| Compound | Symmetry | System | Theory | Remark | Result |
|---|---|---|---|---|---|
| Al(CH3CH(CH2)CH3)* → Al* + CH3CH(CH2)CH3* on Al/Ni-terminated NiAl(110) | - | - | RPBE//rev-vdW-DF2 | this method puts whole depositions too far uphill | reaction energy with each species adsorbed separately 1.66 eV |
| reaction Al(CH3CH(CH2)CH3)3* + Co(tmeda)Cl2* → Al(CH3CH(CH2)CH3)3Cl* + Co(tmeda)Cl* on Al/Co-terminated CoAl(110) | - | tmeda: tetramethylethylenediamine | harmonic transition-state theory on rev-vdW-DF2 | this method missed its lab check on barriers; only an estimate, as no saddle converged | log10 of the forward rate constant in site⁻¹ s⁻¹ at 200 °C and unit coverages 8.9; log10 of the forward rate constant in site⁻¹ s⁻¹ at 300 °C and unit coverages 8.9; log10 of the forward rate constant in site⁻¹ s⁻¹ at 400 °C and unit coverages 8.9; log10 of the backward rate constant in site⁻¹ s⁻¹ at 300 °C and unit coverages 5.6 |
| dissociation of C2HF5 into CHF2CF2 and F in the gas phase | - | parent molecule: pentafluoroethane | B2GP-PLYP-D3(BJ)//ωB97X-D3(BJ) | not checked against measurements | dissociation energy at 0 K 5.27 eV |
| gas-phase dissociative electron attachment e⁻ + Sn(CH2SiMe3)Cl3 → Sn(CH2SiMe3)Cl2 + Cl⁻ | - | - | PBE0-D3(BJ)//ωB97X-D3(BJ) | not checked against measurements | 0 K thermochemical limit for the reaction 0.18 eV |
| a Ge dangling bond (backed by two Si and one Ge) with added H near the interface of SiO2 on relaxed Si0.5Ge0.5(001) | - | 0.9 Å into the Si0.5Ge0.5 from interface 1 | HSE06 | one site in one model; a lower structure may be missing; this method missed its lab check | passivation energy ΔE_pass w.r.t. molecular H2 at EF − E_VBM = Eg/2 in Si0.5Ge0.5 (< 0 if exothermic) -0.84 eV |
| aqueous cleavage of the Si-O bond of Si(OSi(OH)3)F2-OSi(OH)3 (a cluster model of SiO2) by H3PO4 | - | plus 3 explicit H2O, etchant conc. 1 M, proceeding associatively | ωB97M-V/C-PCM//B3LYP-D4 | this method missed its lab check | free energy of activation ΔG_act (25 °C, max. rise from reactants or any prior minimum) 49.7 kJ/mol; log10 of the pseudo-first-order Eyring rate constant per bond in s⁻¹ at 25 °C and 1 mol/L etchant 4.1 |
| alpha-gallium nitride | - | Cd at the Ga position complexed with Si at the Ga position (Cd_Ga–Si_Ga), spin state with total moment 1 μB for defect charge +1 and 0 μB for defect charge 0 | DD-r2SCAN | from an extrapolated curve; such values missed their lab check | reorganization energy in charge state +1, from the optimized geometry of charge state 0 0.40 eV; electron–phonon coupling strength (Huang–Rhys factor) in charge state +1, from the geometry of charge state 0 9.9 |
| gaseous TaCl5(NH3)⁺ | - | doublet, cation of: amminepentachlorotantalum | ωB97X-D3(BJ) | - | Hirshfeld partial charge on tantalum 0.60 e; least positive chlorine partial atomic charge (Hirshfeld) -0.02 e; maximum Cl partial atomic charge (Hirshfeld) 0.06 e; partial charge carried by the NH₃ ligand in the Hirshfeld scheme 0.32 e; net Hirshfeld spin population at the Ta site 0.01; lowest Hirshfeld spin population among the chlorine atoms 0.00 |
| amorphous Al2O3 with 7.2 OH per nm² | - | surface O atom (bonded to H and Al, and to S of the adsorbate; 0.5 Å below the adsorbate-free surface's top heavy atom) beside adsorbed atomic S, coverage 0.90 per nm² | PBEsol ΔSCF on r2SCAN+rVV10 geometries | its lab check passed, but had no case like this; one small patch, and a learned potential made the glass; the surface is metastable, as it has a lower form; at best metastable, as a reacted form is lower | O 1s core ionization energy (relative to the vacuum level of the surface with no adsorbate, calibrated using one experimental peak) 538.76 eV; oxygen 1s core-electron binding energy shift (ΔCEBE) from the same level in the substrate 2.72 eV |
| wurtzite aluminum nitride | P63mc | Cl at the N position (Cl_N), charge -1, spin 1/2, about Cs symmetry, nucleus: Al with 3 N at 1.88 to 1.97 Å and 1 Cl at 2.36 Å, 2.94 Å from the atom with the most spin, mean of 2 alike | PBEsol on HSE06 geometries | - | aluminum-27 nuclear quadrupole coupling eQV_zz/h 7.64 MHz; net spin within the atom's Voronoi cell 0.138 electrons |
| S_i within the layer of freestanding monolayer MoS2 (2H phase) under a biaxial tensile strain of 2% | - | - | HSE06 | the same atoms are lower as another defect; such values missed their lab check | E(2+/+) - E_VBM -0.14 eV; E_CBM - E(2+/+) 1.89 eV; vacuum-referenced (+2/+1) charge transition level -6.42 eV; E(+/0) - E_VBM 0.47 eV; E_CBM - E(+/0) 1.28 eV; vacuum-referenced (+1/0) charge transition level -5.81 eV |
| (0001) facet of LaF3 | - | reaction LaCl* + F* + HCl(g) → LaCl2* + HF(g) at a top La atom (originally bonded to 9 F), cell area 1.33 nm² | ωB97M-V//r2SCAN+rVV10 | not checked against measurements | energy of reaction for ligand uptake -0.17 eV |